{"formula": "wurtzite AlN", "sg": "P63mc", "case": "cobalt interstitial (Co_i)", "xc": "r2SCAN with HSE06 band edges", "remark": "a lower state may be missing; a further charge may be stable", "upper limit of the stable charge-state range [e]": 3, "lowest value of q among the stable charge states [e]": -1}
{"formula": "reaction Ru(C2H5)Cp(CO)2(g) + 7/2 N2H4(g) → Ru(s) + 7 HCN(g) + 2 CO(g) + 17/2 H2(g)", "xc": "RPBE//rev-vdW-DF2", "remark": "this method missed its lab check, putting depositions too far uphill", "ΔE_elec of reaction [eV]": 8.69, "ΔrG at 200 °C, pi = 1 bar for every gas [eV]": -2.38, "ΔrG at 300 °C, pi = 1 bar for every gas [eV]": -4.18, "ΔrG at 400 °C, pi = 1 bar for every gas [eV]": -6.01}
{"formula": "gas-phase reaction GeH3(NiPr2) → GeH2 + HNiPr2", "xc": "ωB97M-V//PBE0-D3(BJ)", "remark": "not checked against measurements", "Δ‡H at 298 K (one step) [kJ mol⁻¹]": 214.2, "activation Gibbs energy ΔG‡ at 298 K and 1 bar for a single step [kJ mol⁻¹]": 215, "activation Gibbs energy ΔG‡ at 500 K and 1 bar for a single step [kJ mol⁻¹]": 216, "activation Gibbs energy ΔG‡ at 700 K and 1 bar for a single step [kJ mol⁻¹]": 216}
{"formula": "monoclinic HfO2", "sg": "P21/c", "case": "tungsten-on-hafnium substitution (WHf), total magnetic moment 1 μB for q = +1 and 2 μB for q = 0", "xc": "HISS", "remark": "the host also self-traps holes; from an extrapolated curve; such barriers missed their lab check, and real ones can be far lower", "classical hole-capture energy barrier from the crossing of the configuration-coordinate curves, initial charge 0 [eV]": 2.28}
{"formula": "the gas-phase dissociative ionization e⁻ + NsBu2 → CH3CH2CH(CH3)N⁺ (rearranged) + CH3CHCH2CH3 + 2 e⁻", "case": "parent molecule: di-sec-butylaminyl radical", "xc": "ωB97M-V//ωB97X-D3(BJ)", "remark": "not checked against measurements", "thermochemical threshold Eth(0 K) [eV]": 9.35}
{"formula": "amorphous oxide with a metal composition of In:Ga:Zn = 1:3:6", "case": "Zn atom (bonded to 5 O; 2.58 Å from the defect) at an O vacancy (charge 0; the missing O was bonded to 1 Ga and 2 Zn; nearest metals Zn at 1.6 Å, Ga at 1.6 Å, Zn at 2.2 Å, Zn at 2.6 Å and Ga at 3.3 Å)", "xc": "LAK on r2SCAN geometries", "remark": "such values missed their lab check; a learned potential made the glass", "⁶⁷Zn quadrupolar coupling constant C_Q [MHz]": 18.4}
{"formula": "rutile TiO2 supercell (8 formula units) with 3 Sn substituting for Ti", "case": "disorder modeled by one unstressed quasirandom cell, C2 space group, ideal rutile frame with b ≥ a", "xc": "DFT (PBEsol)", "remark": "not checked against measurements; functionals give different space groups; the cell is polar, so this may be a frozen ferroelectric's response; undoped rutile TiO2 comes out much too soft; includes local shifts around the defects", "ionic dipole moment per unit volume from formal charges [μC/cm²]": 10.6}
{"formula": "HfO4Zr", "sg": "Pc", "case": "nitrogen-on-oxygen substitution complexed with an aluminum-on-zirconium substitution (NO–AlZr), chemically ordered alloy, most stable configuration at every charge state", "xc": "HSE06 hybrid DFT", "remark": "the supercell may bias an open shell's anisotropy; not checked against measurements", "lowest diagonal component of the elastic dipole tensor in its principal axes, for charge state +3 and a Fermi level at the valence band edge (positive if it swells the crystal) [eV]": -1.5, "P2 (principal elastic dipole components ordered P1 ≤ P2 ≤ P3, positive = expansive), q = +3, EF = E_VBM [eV]": 2.0, "maximum eigenvalue of the elastic dipole tensor Pij for q = +3 and EF = E_VBM (positive = expansive) [eV]": 7.6}
{"formula": "uncovered (0001) face of cobalt", "case": "surface Co atom (bonded to H and 9 Co; level with the adsorbate-free surface's top heavy atom; one of 2 alike) beside reacted Si2H6 (split into H4Si2 (on Co) and 2 × H (on Co)), surface coverage 1.19 nm⁻²", "xc": "RPBE ΔSCF on r2SCAN+rVV10 geometries", "remark": "its lab check passed, but had no case like this; other products may be lower; about the mean of a spin-split line", "ΔBE(Co 2p3/2) vs. the substrate peak [eV]": -0.15}
{"formula": "amorphous In-Ga-Zn oxide (In:Ga:Zn = 2:1:3)", "case": "O atom (bonded to 1 In and 3 Zn at 1.90 to 2.50 Å), defect-free, quenched sample 1", "xc": "r2SCAN with semicore states", "remark": "such values missed their lab check; a learned potential made the glass", "¹⁷O quadrupolar coupling constant C_Q [MHz]": 2.99}
{"formula": "gaseous MnBr(CO)4⁺", "case": "sextet, cation of: bromotetracarbonylmanganese", "xc": "ωB97X-D3(BJ)", "r(Mn-Br) [Å]": 2.318, "Mn–C interatomic distance (central atom to ligand) [Å]": 2.399, "smallest bromine–manganese–carbon angle [degrees]": 103, "∠(Br–Mn–C)_max [degrees]": 105, "minimum C-Mn-C angle [degrees]": 86, "widest C–Mn–C angle [degrees]": 153}
{"formula": "second transition state in the aqueous cleavage of the Ge-H bond of Ge(GeH3)(OH)2-H (a cluster model of germanium) by OH⁻", "case": "3 further explicit waters, etchant at 1 mol/L, associative path; at this point: Ge-H breaks", "xc": "B3LYP-D4/C-PCM", "Ge-H bond distance (bond to the leaving group) [Å]": 2.564, "abs(ν_imag) [1/cm]": 202}
{"formula": "Chevrel-phase Mo6Se8Tl", "case": "r2SCAN-relaxed structure", "xc": "r2SCAN + Boltzmann transport with a constant mean free path", "remark": "this method missed its lab check; a component's sign depends on the scattering that is assumed", "weak-field ordinary Hall coefficient at 295 K with the magnetic field along the a axis [×10⁻¹⁰ m³/C]": 9.40, "ordinary Hall coefficient R0 in the low-field limit (T = 295 K, H ∥ c, negative for electrons) [×10⁻¹⁰ m³/C]": -2.42, "direction-averaged ordinary low-field Hall coefficient RH at 295 K (negative for electrons) [×10⁻¹⁰ m³/C]": 5.46}
{"formula": "Mo2N(001) slab (β phase, Mo/N termination) with CH3NC adsorbed", "xc": "rev-vdW-DF2", "net charge of the adsorbed species by Bader analysis [e]": -1.13, "work function change upon adsorption at one adsorbate per 1.08 nm² [eV]": -0.25, "largest harmonic frequency of the adsorbed species [1/cm]": 3024}
{"formula": "an In dangling bond (backed by two As and one O) near the interface of HfO2 on In-terminated InAs(001)", "case": "0.3 Å into the InAs from interface 1, the upper cation-terminated (001) face of InAs against HfO2, total charge +1, reaction: In-H + H on an anion → bare In + H2", "xc": "HISS", "remark": "one path at one site in one model; an end point may not be fully relaxed; not checked against measurements", "initial-state energy relative to an isolated neutral dangling bond, gas-phase H2 and a hole at the valence-band maximum of InAs [eV]": -1.84, "ETS relative to isolated DB⁰ + H2(g) + h⁺ at the InAs VBM [eV]": -0.89}
{"formula": "a-Ga-Zn-O (cation ratio Ga:Zn = 5:1)", "case": "Ga atom (neighbours O at 1.84, 1.85, 1.85 and 1.96 Å; nearest metal Ga at 3.04 Å; 4.51 Å from the defect) at an O vacancy (charge +1; the missing O was bonded to 3 Ga; nearest metals Ga at 1.6 Å, Ga at 2.0 Å, Ga at 2.1 Å, Zn at 3.1 Å and Ga at 3.1 Å)", "xc": "LAK on r2SCAN geometries", "remark": "not checked against measurements; a learned potential made the glass; the isotropic part lacks core polarization; this form is never the stable one in HSE06", "isotropic ⁶⁹Ga hyperfine interaction A_iso [MHz]": 108, "⁶⁹Ga hyperfine tensor principal component with the smallest absolute value [MHz]": 105, "gallium-69 principal hyperfine parameter A of intermediate magnitude [MHz]": 105, "⁶⁹Ga hyperfine coupling Azz (largest-magnitude principal value) [MHz]": 114}
{"formula": "2H-MoS2", "sg": "P63/mmc", "case": "titanium interstitial (Ti_i)", "xc": "r2SCAN+rVV10 with HSE06 band edges", "remark": "a lower state may be missing; less sure for a partly filled d or f shell", "(+2/+1) defect level above the top of the valence band [eV]": 1.18, "(+2/+1) defect level below the bottom of the conduction band [eV]": 0.30}
{"formula": "a-SiO2 (4.1 OH/nm²)", "case": "C atom (in a molecule with no bond to the surface; bonded to 3 H and N; one of 10 alike) of intact adsorbed Ta(NMe2)5, surface coverage 0.69 nm⁻²", "xc": "r2SCAN ΔSCF on r2SCAN+rVV10 geometries", "remark": "its lab check passed, but had no case like this; one small patch, and a learned potential made the glass; the surface is metastable, as it has a lower form; at best metastable, as a reacted form is lower", "C 1s XPS binding energy referred to the vacuum level of the surface before adsorption and calibrated to a single measured peak [eV]": 290.55}
{"formula": "F interstitial in amorphous In-Ga-Zn-O (In:Ga:Zn = 2:1:2)", "case": "averaged across sites, EF at the CBM, relative to half the F2 energy", "xc": "HSE06 (relaxed in HSE06)", "remark": "a learned potential made the glass; not checked against measurements", "formation energy of the defect in the -1 charge state [eV]": -2.89}
{"formula": "clean GaN(000-1) surface with gallium adatoms in a (2×2) arrangement", "case": "reaction NH3(g) → NH2* + H* (dissociative adsorption; NH2 goes to the Ga adatom and H to the N rest atom) at an adatom and the nearest rest atom (bare Ga and bare N), 1.05 nm² simulation cell", "xc": "HSE06-D3(BJ)//r2SCAN+rVV10", "remark": "r2SCAN+rVV10 missed its lab check on barriers", "Ea from the adsorbed state [eV]": 0.23, "ETS relative to separated reactants [eV]": -1.27, "reverse barrier height Eb,rev [eV]": 1.74}
{"formula": "O vacancy near the interfaces of HfO2 over SiO2 on Si(001)", "case": "1.1 Å into the amorphous HfO2 from interface 2, the first interface of SiO2 with HfO2, total charge 0, reaction: the O vacancy + H2 → 2 H on its cations", "xc": "RPBE", "remark": "one path at one site in one model; the start was held apart, and is no minimum; the H2 is bound to the site; not checked against measurements", "EIS − E(site⁰) − E(H2, gas) [eV]": 0.98}
{"formula": "NZr", "sg": "Fm-3m", "case": "platinum-on-nitrogen substitution (PtN)", "xc": "r2SCAN meta-GGA", "remark": "not checked against measurements", "defect formation energy of dissolved Pt, chemical potentials set by bulk Pt and N2 [eV]": 5.68}
{"formula": "a-Ga-Zn-O (cation ratio Ga:Zn = 2:1)", "case": "O atom (of those within 4 Å) whose 1s level changes most at an O vacancy (charge 0)", "xc": "LAK ΔSCF on r2SCAN geometries", "remark": "not checked against measurements; a learned potential made the glass; some sites include a lasting rearrangement of the glass", "avg. ΔBE(O 1s) (6 sites, vs. mean O BE of the defect-free film) [eV]": -0.49, "O 1s binding energy minus its mean over O atoms in the defect-free film, lowest of 6 sites [eV]": -1.37, "highest O 1s core-level shift among 6 sites, relative to the mean O 1s binding energy of the defect-free film [eV]": 0.27, "intersite spread in the chemical shift of the O 1s photoelectron binding energy (1σ, 6 sites) [eV]": 0.66}
{"formula": "isolated neutral B–Re atom pair", "case": "lowest electronic state found, classical scattering, repulsive part of the potential, vs. center-of-mass energy", "xc": "scalar-relativistic MP2", "remark": "not checked against measurements", "momentum transfer cross-section σmt at a collision energy of 100 eV [Å²]": 2.52, "momentum transfer cross-section σmt at a collision energy of 300 eV [Å²]": 1.48, "momentum transfer cross-section σmt at a collision energy of 1000 eV [Å²]": 0.715, "momentum transfer cross-section σmt at a collision energy of 3000 eV [Å²]": 0.327}
{"formula": "a-HfO2/a-In2O3 stack", "case": "model's 4 In atoms bonded to four O in the amorphous In2O3 in a stack", "xc": "PBEsol on HSE06 geometries", "remark": "atoms' shifts narrowly missed their lab check; one small model of the interface", "average initial-state binding-energy shift ΔEB of the In 3d level from its mean in the interior of the amorphous In2O3 [eV]": 0.24, "minimum initial-state In 3d core-level shift relative to the mean line inside the amorphous In2O3 [eV]": 0.21, "maximum initial-state In 3d core-level shift relative to the mean line inside the amorphous In2O3 [eV]": 0.28}
{"formula": "polar orthorhombic (Pca21) ZrO2 with V on 12.5% of the cation sites and N on 6.25% of the anion sites", "case": "zero external stress, random alloy modelled by one Zr28V4O60N4 SQS", "xc": "r2SCAN+rVV10", "remark": "the polar phase is strongly distorted; a more distorted form of the stress-free polar phase is lower", "effective coordination of N atoms": 1.0, "average bond length of N [Å]": 1.658}
{"formula": "otherwise Cl-passivated Ge(001)-2×1 surface", "case": "reaction SiHCl3(g) → SiHCl2* + Cl* (dissociative adsorption) at the two atoms of one dimer (bare Ge and bare Ge), 2.56 nm² simulation cell", "xc": "RPBE//r2SCAN+rVV10", "remark": "r2SCAN+rVV10 missed its lab check on barriers", "Ea from the adsorbed state [eV]": 0.87, "ETS relative to separated reactants [eV]": 1.01, "reverse barrier height Eb,rev [eV]": 1.05, "overall barrier height, largest energy difference between any state and a later, higher one [eV]": 1.01}
{"formula": "unsupported (011) nanosheet comprising 16 cationic layers of orthorhombic Pca21-ZrO2", "case": "polar along c, both faces bare and identified by their as-cleaved polarity", "xc": "r2SCAN+rVV10", "remark": "not checked against measurements; the film left that phase as it relaxed, and what it became depends on the search", "out-of-plane distance between metal-ion layers 1 and 2, numbered from the positively poled face [Å]": 1.141, "out-of-plane distance between metal-ion layers 2 and 3, numbered from the positively poled face [Å]": 2.489, "out-of-plane distance between metal-ion layers 3 and 4, numbered from the positively poled face [Å]": 1.314, "out-of-plane distance between metal-ion layers 4 and 5, numbered from the positively poled face [Å]": 2.334, "out-of-plane distance between metal-ion layers 5 and 6, numbered from the positively poled face [Å]": 1.388, "out-of-plane distance between metal-ion layers 6 and 7, numbered from the positively poled face [Å]": 2.269}
{"formula": "the gas-phase reaction Sn(tBu)4 → Sn(tBu)3 + tBu", "xc": "ωB97M(2)//PBE0-D3(BJ)", "BDE at 298 K [kJ mol⁻¹]": 250.1}
{"formula": "[SbF2(OH)(H2O)2](aq)", "case": "distorted square pyramidal, S = 0", "xc": "B3LYP-D4/C-PCM with no outer waters", "d_min(Sb–F) [Å]": 2.014, "longest Sb–F bond [Å]": 2.025, "bond length R(Sb–OH) [Å]": 2.005, "min. Sb–water bond length [Å]": 2.660, "largest Sb–Ow bond distance [Å]": 2.699}
{"formula": "dissociative electron attachment to gas-phase SnF(NH2)3 forming NH2⁻ and SnF(NH2)2", "xc": "B2GP-PLYP-D3(BJ)//ωB97X-D3(BJ)", "remark": "not checked against measurements", "thermochemical threshold Eth(0 K) [eV]": 2.42}
{"formula": "amorphous InGaZnO4 (cooled at 270 K/ps)", "case": "O atom (neighbours Ga at 1.85 Å (which has 5 O), In at 2.09 Å (6 O), In at 2.11 Å (5 O); 2.78 Å from the defect) at an O vacancy holding two H (charge 0; as two H on metals; the missing O was bonded to 2 In and 2 Zn; nearest metals Zn at 1.8 Å, Zn at 2.0 Å, In at 2.2 Å, Ga at 3.4 Å and Ga at 3.5 Å)", "xc": "r2SCAN meta-GGA", "remark": "not checked against measurements; a learned potential made the glass; includes a lasting rearrangement of the glass; with the core hole its sign may differ", "O 1s XPS binding energy shift (initial-state approximation) referenced to the mean of all O sites in the defect-free film [eV]": -0.80, "ΔEB(O 1s, initial state) with respect to the same site in the defect-free cell [eV]": -0.82}